Simulation summary

Q: What does DFT-r2SCAN give for a silicon–silicon defect pair (SiHf–SiHf) in monoclinic HfO₂ [P2₁/c] (charge -2)?
A: The Q_Hf (Bader, single atom at r = 4.3 Å from the defect centre) is 2.63 e, the Q_O (Bader, single atom at r = 4.3 Å from the defect centre) is -1.32 e and the Q_O (Bader, single atom at r = 4.4 Å from the defect centre) is -1.30 e.